First-principles data

1. CuNiGe3O8 (Cm): DFT (PBEsol) lowest optical phonon frequency at Γ (imaginary shown as negative) 149.2 cm-1
2. Lu2ScInO (P4/mmm), in the unit cell of Y2ScInO: DFT (PBEsol) lowest optical phonon frequency at Γ (imaginary shown as negative) 100.7 cm-1
3. Ba4O3 (P-43m), +3.6% (111) biaxial strain: DFT (PBEsol) lowest optical phonon frequency at Γ (imaginary shown as negative) 75.88 cm-1
4. In4Bi (P-3m1): HISS lowest optical phonon frequency at Γ (imaginary shown as negative) 14.99 cm-1